Simulation summary

[HSE] rock salt magnesia, point defect C_O, charge +2, spin 1, about C2v symmetry, nucleus: Mg with 6 O at 2.02 to 2.38 Å, 3.18 Å from the atom with the most spin, mean of 2 alike (remark: this charge is never the stable one): magnesium-25 quadrupole coupling constant eQV_zz/h = 7.03 MHz, quadrupolar asymmetry parameter ηQ = 0.19, net spin within the atom's Voronoi cell = 0.007 electrons, net s-electron spin within the atom's projector augmented-wave sphere = 0.001 electrons, Np↑ − Np↓ in the atom's PAW sphere = 0.001 electrons